First-principles data

orthorhombic Sc₅Si₂Bi (Fmmm, no. 69), Sb replacing Si (Sb_Si), 1/8 substitution
functional: HSE06
energy of substitution: -0.07 eV

Pd2Al (Pnma), Li substituting for Al, 1 in 8
functional: GGA-PBEsol
energy of substitution: 1.36 eV